C, sheet, two layers, parallel, C over a hollow | r²SCAN+rVV10 (remark: doubtful) | workfunction 4.32 eV
TaS₂, sheet, two layers, turned 180°, S over a hollow | rev-vdW-DF2 | workfunction 6.14 eV